1. In₅PAs₄ [I4̄], uniaxial strain ε = -1% along [100]: DFT-LDA lattice constant c 6.012 angstrom, crystal density 5.618 g/cc, mean nearest-neighbour distance 2.566 angstrom, smallest first-neighbour distance of phosphorus 2.528 angstrom, longest P–X distance (X = first-shell neighbor) 2.530 angstrom, average strain perpendicular to the loading direction 0.354 %
2. triiron tetraselenide [C2/m], ε_biax = +1.6% in the (010) plane: GGA-PBE net magnetic moment μ 0.59 μ_B/atom [experiment: unstrained Fe3Se4 (ordered NiAs type, C2/m): saturation moment per atom 0.0986 μB]
3. NbSn₄S₈Se₂ [P3m1]: r2SCAN meta-GGA (remark: doubtful: it includes the strain energy of another functional's geometry) formation enthalpy -0.58 eV per atom
4. Ac₂ZnSn [Fm3̄m]: GGA-PBEsol (remark: without LO-TO splitting) top zone-centre optical mode 114 cm-1
5. KLiTa2O6 [R3], at 6 GPa: GGA-PBEsol volumetric strain -5.876 %
6. AsGa₃N₄ [P3m1], with the lattice vectors of InGa₃N₄: revPBE theoretical direct gap Eg,dir 0.971 eV
7. Sn₃SiC₄ [Amm2], ordered Ima2 structure: GGA-PBE volume 14.8 A^3/atom
8. Ba₃TiO₅ [I4/mcm], pressure: 4 GPa: GGA-PBE theoretical direct gap Eg,dir 2.688 eV
9. YSc₃InN₅ [R3m]: GGA-PBE Debye characteristic temperature from elastic data 661.7 K
10. In₂PAs [P4̄m2], uniaxial strain ε = -1% along [001]: SevenNet-l3i5+D3(BJ) (machine-learned potential) volume 27.0 A^3/atom
11. CdZn3O4 [Amm2]: PW91 volume 13.9 A^3/atom
12. Sc₃W₃As₂ [Amm2], pressure: 2 GPa: optB88-vdW density of electronic states g(E) within roughly 0.2 eV on either side of the Fermi level 0.842 states/eV per atom